{"formula": "Ti2WP2", "sg": "P4/mbm", "xc": "r2SCAN meta-GGA", "average Bader volume per Ti atom [Å3]": 9.4, "average Bader volume per W atom [Å3]": 18.0, "average Bader volume per P atom [Å3]": 16.8}
{"formula": "SnK4Br6", "sg": "R-3c, rhombohedral", "xc": "r2SCAN+rVV10", "average Bader volume per K atom [Å3]": 22.3, "average Bader volume per Sn atom [Å3]": 22.3, "average Bader volume per Br atom [Å3]": 42.2}
{"formula": "InSrGe", "sg": "C2/m, monoclinic", "xc": "r2SCAN meta-GGA", "average Bader volume per Sr atom [Å3]": 20.7, "average Bader volume per In atom [Å3]": 28.7, "average Bader volume per Ge atom [Å3]": 32.1}
{"formula": "C17H14BrNO4", "sg": "P-1", "xc": "r2SCAN+rVV10", "average Bader volume per C atom [Å3]": 9.5, "average Bader volume per H atom [Å3]": 5.8, "average Bader volume per O atom [Å3]": 15.0, "average Bader volume per N atom [Å3]": 14.0, "average Bader volume per Br atom [Å3]": 36.5}